Computed values

## Pt$_6$GeGaSi (P$\bar{6}$)
PET-MAD-S 1.6 (machine-learned potential) results
formation energy per atom: -0.53 eV/atom

## HfPdSi (Pnma)
GGA-PBE results
formation energy per atom: -0.94 eV/atom

## Y3TiO6 (R3)
SevenNet-l3i5 (machine-learned potential) results
formation energy per atom: -3.28 eV/atom

## Lu4Ag2LiCuS8 (Cm)
GGA-PBE results
remark: doubtful: it includes the strain energy of another functional's geometry
formation energy per atom: -1.42 eV/atom

## InGa3AlP2As3 (Cm)
DFT-LDA results
remark: doubtful: it includes the strain energy of another functional's geometry
formation energy per atom: -0.34 eV/atom

## MgMnS2 (Cm)
WC results
remark: not the ground state; doubtful: it includes the strain energy of another functional's geometry
formation energy per atom: -0.87 eV/atom

## Ga6As5N (P31m)
rev-vdW-DF2 results
remark: doubtful: it includes the strain energy of another functional's geometry
formation energy per atom: -0.25 eV/atom

## NbTa$_2$C$_3$ (Immm)
RPBE results
remark: doubtful: it includes the strain energy of another functional's geometry
formation energy per atom: -0.67 eV/atom

## Ge$_3$As$_4$ (P$\bar{4}$3m)
GGA-PBE results
formation energy per atom: 0.00 eV/atom

## Cs$_2$SiCl$_5$F (I4mm)
r²SCAN+rVV10 results
remark: doubtful: it includes the strain energy of another functional's geometry
formation energy per atom: -2.12 eV/atom

## alpha-SnSe (Pnma)
rev-vdW-DF2 results
formation energy per atom: -0.47 eV/atom
lab value: formation enthalpy = -21.5 kcal/mol (298 K)

## InCuAuLi (F$\bar{4}$3m)
GGA-PBEsol results
formation energy per atom: -0.29 eV/atom

## ZnHgMgTe$_3$ (P3m1)
PBE+D3 results
remark: doubtful: it includes the strain energy of another functional's geometry
formation energy per atom: -0.44 eV/atom

## BaZrTe6 (Amm2)
r²SCAN results
remark: doubtful: it includes the strain energy of another functional's geometry
formation energy per atom: -0.78 eV/atom

## BaCdOSe (Pm)
MACE-MPA-0 (machine-learned potential) results
formation energy per atom: -1.58 eV/atom

## Ta$_2$InLuO$_8$ (P2)
optB88-vdW results
formation energy per atom: -3.09 eV/atom

## ZrGeSi$_4$N$_8$ (P1)
SevenNet-l3i5+D3(BJ) (machine-learned potential) results
formation energy per atom: -0.94 eV/atom

## NbTaAgLiO$_6$ (R3)
GGA-PBE results
remark: doubtful: it includes the strain energy of another functional's geometry
formation energy per atom: -2.25 eV/atom

## MnP-type WP (Pnma)
PET-MAD-S 1.6 (machine-learned potential) results
formation energy per atom: -0.39 eV/atom

## IrO$_2$ (P4$_2$/mnm)
GGA-PBEsol results
formation energy per atom: -0.88 eV/atom
lab value: formation enthalpy = -250 kJ/mol

## AsSbSeTe$_2$ (R3m), sheet, number of layers: 1
PET-OMAD-S+D3(BJ) (machine-learned potential) results
formation energy per atom: 0.01 eV/atom

## Zr$_2$Si (I4/mcm)
PET-OMat-S (machine-learned potential) results
formation energy per atom: -0.79 eV/atom
lab value: formation enthalpy = -210 kJ/mol (298 K)

## Ca$_8$SrBa (P4/m)
PET-OMAD-S (machine-learned potential) results
formation energy per atom: 0.01 eV/atom

## α-NaVO3 (C2/c)
GGA-PBEsol results
formation energy per atom: -2.35 eV/atom
lab value: formation enthalpy = -1145.8 kJ/mol (298 K)

## A15 SnV$_3$
PET-MAD-S 1.6 (machine-learned potential) results
formation energy per atom: -0.10 eV/atom
lab value: formation enthalpy = -66.9 kJ/mol (cubic, 298 K)

## orthorhombic SiS2 (Ibam)
RPBE+D3 results
remark: doubtful: it includes the strain energy of another functional's geometry
formation energy per atom: -0.73 eV/atom
lab value: formation enthalpy = -250.6 kJ/mol (298 K)

## GaAl$_5$P$_3$As$_3$ (P31m)
DFT-LDA results
remark: doubtful: it includes the strain energy of another functional's geometry
formation energy per atom: -0.48 eV/atom

## Al$_2$AsPO$_8$ (I$\bar{4}$)
PBE+D3 results
remark: doubtful: it includes the strain energy of another functional's geometry
formation energy per atom: -2.08 eV/atom

## BaSrHf2O6 (Cmmm)
SCAN results
remark: doubtful: it includes the strain energy of another functional's geometry
formation energy per atom: -3.74 eV/atom

## cubic CdF$_2$
GGA-PBEsol results
formation energy per atom: -2.17 eV/atom
lab value: formation enthalpy = -700.4 kJ/mol, or -2.42 eV/atom (298 K, fluorine bomb calorimetry)

## AlBN$_2$ (R3m)
rev-vdW-DF2 results
remark: doubtful: it includes the strain energy of another functional's geometry
formation energy per atom: -1.13 eV/atom

## Ni$_3$C (R$\bar{3}$c)
GGA-PBEsol results
formation energy per atom: 0.01 eV/atom
lab value: Ni3C (hexagonal, R-3c): formation enthalpy = 36 kJ/mol, or 0.0933 eV/atom (298 K)